Simulation summary

PET-OMat-S (machine-learned potential) gives Cd₅S₃SeTe [R3m, #160] a min. optical phonon freq. at Γ (imag. as negative) of 23.78 1/cm, a κl,avg (300 K) of 3.077 W/mK, a lattice thermal conductivity perpendicular to the c axis at 300 K of 3.528 W/mK, a κph ∥ c at 300 K of 2.175 W/mK and a κl,avg (300 K, no isotope scattering) of 3.131 W/mK.
hybrid DFT (HSE06) predicts that Ti2Ge [I4/mcm] (on the lattice of Hf2Ge) has a min. optical phonon freq. at Γ (imag. as negative) of -82.92 1/cm.
DFT (r2SCAN) gives hexagonal delafossite CuO₂Y (-0.8% biaxial strain in the (10-10) plane) a min. optical phonon freq. at Γ (imag. as negative) of 34.11 1/cm, a κl,avg (300 K) of 19.74 W/mK, a lattice thermal conductivity perpendicular to the c axis at 300 K of 18.16 W/mK, a κph ∥ c at 300 K of 22.92 W/mK and a κl,avg (300 K, no isotope scattering) of 20.06 W/mK.
PET-OMat-S (machine-learned potential) predicts that Ca2PtAu [P4/mmm] has a min. optical phonon freq. at Γ (imag. as negative) of 60.57 1/cm.
Experimentally, AlLuO3 (Pnma) has a refractive index of 1.94 (single crystal, at 365 nm, Ce-activated). DFT-PBEsol predicts that AlLuO₃ [R3̄c, #167] has a min. optical phonon freq. at Γ (imag. as negative) of -82.52 1/cm, an orientationally averaged electronic relative permittivity εr,∞ of 4.268, a direction-averaged n(0) of 2.066 and a birefringence (ne − no) of -0.041.
vdW-DF-cx predicts that Ba2PtO4 [Pbam] has a min. optical phonon freq. at Γ (imag. as negative) of 48.23 1/cm.
DFT (r2SCAN) gives Pd₅Pt [P4/mmm, #123] a min. optical phonon freq. at Γ (imag. as negative) of 61.78 1/cm.
DFT-PBEsol gives WP2 [Cmc21] (+2% biaxial strain in the (100) plane, other dimensions held) a min. optical phonon freq. at Γ (imag. as negative) of 153.8 1/cm.
DFT (r2SCAN) predicts that ordered Mg₀.₅Hg₀.₅O [R3̄m, #166] has a min. optical phonon freq. at Γ (imag. as negative) of 134.5 1/cm, an orientationally averaged electronic relative permittivity εr,∞ of 4.837 and a direction-averaged n(0) of 2.199.
HSEsol gives ordered Mg₀.₅Cd₀.₅Se [P4/mmm, #123] a min. optical phonon freq. at Γ (imag. as negative) of 53.38 1/cm.
DFT-PBEsol predicts that Mg₄PdSn [I422, #97] has a min. optical phonon freq. at Γ (imag. as negative) of 77.90 1/cm.
DFT-PBEsol gives N₃YZr₂ [I4/mmm, #139] (+0.5% biaxial strain in the (001) plane) a min. optical phonon freq. at Γ (imag. as negative) of 176.9 1/cm.